gaseous V(CF3)Cl3, name: trichloro(trifluoromethyl)vanadium by binary-encounter-Bethe (BEB) theory on Hartree-Fock orbitals with an ωB97M-V threshold (remark: not checked against measurements; Hartree-Fock's electronic state may differ from DFT's) → σ_max (total electron-impact ionization) 15.0 Å², incident electron energy at maximum ionization cross section 89 eV
gaseous MoF5(NH2), name: amidopentafluoromolybdenum by binary-encounter-Bethe (BEB) theory on Hartree-Fock orbitals with an ωB97M-V threshold (remark: not checked against measurements; Hartree-Fock's electronic state may differ from DFT's) → σ_max (total electron-impact ionization) 10.0 Å², incident electron energy at maximum ionization cross section 118 eV
gaseous SnH2Me2, name: dihydridodimethyltin by binary-encounter-Bethe (BEB) theory on Hartree-Fock orbitals with an ωB97M-V threshold (remark: not checked against measurements) → σ_max (total electron-impact ionization) 10.7 Å², incident electron energy at maximum ionization cross section 65 eV
gaseous COF2, name: carbonyl fluoride by binary-encounter-Bethe (BEB) theory on Hartree-Fock orbitals with an ωB97M-V threshold → σ_max (total electron-impact ionization) 4.45 Å²
gaseous AlMe2(hfac), name: (hexafluoroacetylacetonato)dimethylaluminium by binary-encounter-Bethe (BEB) theory on Hartree-Fock orbitals with an ωB97M-V threshold (remark: not checked against measurements) → σ_max (total electron-impact ionization) 22.5 Å², incident electron energy at maximum ionization cross section 97 eV
gaseous CHF2CN, name: difluoroacetonitrile by binary-encounter-Bethe (BEB) theory on Hartree-Fock orbitals with an ωB97M-V threshold → σ_max (total electron-impact ionization) 6.35 Å²
gaseous Si(O)HBr, name: bromohydridooxosilicon by binary-encounter-Bethe (BEB) theory on Hartree-Fock orbitals with an ωB97M-V threshold (remark: not checked against measurements) → σ_max (total electron-impact ionization) 8.32 Å², incident electron energy at maximum ionization cross section 72 eV
gaseous Si(NMe2)2, name: bis(dimethylamido)silicon by binary-encounter-Bethe (BEB) theory on Hartree-Fock orbitals with an ωB97M-V threshold (remark: not checked against measurements) → σ_max (total electron-impact ionization) 18.7 Å², incident electron energy at maximum ionization cross section 72 eV
gaseous CoO, name: cobalt monoxide by binary-encounter-Bethe (BEB) theory on Hartree-Fock orbitals with an ωB97M-V threshold (remark: not checked against measurements; Hartree-Fock's electronic state may differ from DFT's) → σ_max (total electron-impact ionization) 4.53 Å², incident electron energy at maximum ionization cross section 90 eV
gaseous MoBr(CO), name: bromo(carbonyl)molybdenum by binary-encounter-Bethe (BEB) theory on Hartree-Fock orbitals with an ωB97M-V threshold (remark: not checked against measurements; Hartree-Fock's electronic state may differ from DFT's) → σ_max (total electron-impact ionization) 11.9 Å², incident electron energy at maximum ionization cross section 69 eV
gaseous Ru(PhEt)(C4H6), name: (butadiene)(ethylbenzene)ruthenium by binary-encounter-Bethe (BEB) theory on Hartree-Fock orbitals with an ωB97M-V threshold (remark: not checked against measurements; Hartree-Fock's electronic state may differ from DFT's) → σ_max (total electron-impact ionization) 33.6 Å², incident electron energy at maximum ionization cross section 74 eV
gaseous SiMeF2, name: difluoro(methyl)silicon by binary-encounter-Bethe (BEB) theory on Hartree-Fock orbitals with an ωB97M-V threshold (remark: not checked against measurements) → σ_max (total electron-impact ionization) 7.13 Å², incident electron energy at maximum ionization cross section 90 eV
gaseous GaClBr2, name: dibromochlorogallium by binary-encounter-Bethe (BEB) theory on Hartree-Fock orbitals with an ωB97M-V threshold (remark: not checked against measurements) → σ_max (total electron-impact ionization) 12.9 Å², incident electron energy at maximum ionization cross section 68 eV
gaseous BiOF, name: fluorooxobismuth by binary-encounter-Bethe (BEB) theory on Hartree-Fock orbitals with an ωB97M-V threshold (remark: not checked against measurements) → σ_max (total electron-impact ionization) 6.42 Å², incident electron energy at maximum ionization cross section 85 eV
gaseous IrHCl, name: chlorohydridoiridium by binary-encounter-Bethe (BEB) theory on Hartree-Fock orbitals with an ωB97M-V threshold (remark: not checked against measurements; Hartree-Fock's electronic state may differ from DFT's) → σ_max (total electron-impact ionization) 9.84 Å², incident electron energy at maximum ionization cross section 71 eV
gaseous InCl3(PMe3), name: trichloro(trimethylphosphine)indium by binary-encounter-Bethe (BEB) theory on Hartree-Fock orbitals with an ωB97M-V threshold (remark: not checked against measurements) → σ_max (total electron-impact ionization) 24.0 Å², incident electron energy at maximum ionization cross section 73 eV
gaseous WHCl5, name: pentachlorohydridotungsten by binary-encounter-Bethe (BEB) theory on Hartree-Fock orbitals with an ωB97M-V threshold (remark: not checked against measurements; Hartree-Fock's electronic state may differ from DFT's) → σ_max (total electron-impact ionization) 19.0 Å², incident electron energy at maximum ionization cross section 73 eV
gaseous GeOCl2, name: dichlorooxogermanium by binary-encounter-Bethe (BEB) theory on Hartree-Fock orbitals with an ωB97M-V threshold → σ_max (total electron-impact ionization) 9.80 Å²
gaseous IrCl(PF3), name: chloro(trifluorophosphine)iridium by binary-encounter-Bethe (BEB) theory on Hartree-Fock orbitals with an ωB97M-V threshold (remark: not checked against measurements; its ionization threshold is unsure; Hartree-Fock's electronic state may differ from DFT's) → σ_max (total electron-impact ionization) 13.3 Å², incident electron energy at maximum ionization cross section 88 eV
gaseous SbMe3, name: trimethylantimony by binary-encounter-Bethe (BEB) theory on Hartree-Fock orbitals with an ωB97M-V threshold (remark: not checked against measurements) → σ_max (total electron-impact ionization) 13.8 Å², incident electron energy at maximum ionization cross section 66 eV
gaseous CHF=CF, name: 1,2-difluorovinyl radical by binary-encounter-Bethe (BEB) theory on Hartree-Fock orbitals with an ωB97M-V threshold → σ_max (total electron-impact ionization) 5.35 Å²
gaseous B(SiMe3)Cl2, name: dichloro(trimethylsilyl)borane by binary-encounter-Bethe (BEB) theory on Hartree-Fock orbitals with an ωB97M-V threshold (remark: not checked against measurements) → σ_max (total electron-impact ionization) 19.5 Å², incident electron energy at maximum ionization cross section 71 eV
gaseous 2-C4F8, name: (E)-octafluoro-2-butene by binary-encounter-Bethe (BEB) theory on Hartree-Fock orbitals with an ωB97M-V threshold → σ_max (total electron-impact ionization) 12.4 Å²
gaseous GeFI2, name: fluorodiiodogermyl radical by binary-encounter-Bethe (BEB) theory on Hartree-Fock orbitals with an ωB97M-V threshold (remark: not checked against measurements) → σ_max (total electron-impact ionization) 13.6 Å², incident electron energy at maximum ionization cross section 60 eV